Simulation summary

Compound, Space group, Functional, Result
B2Cl3I3, P-6, B3LYP, "calculated direct gap Eg,dir 4.447 eV"
Sc6In2ON, P4/mmm, MS1, ΔEf -1.4 eV atom⁻¹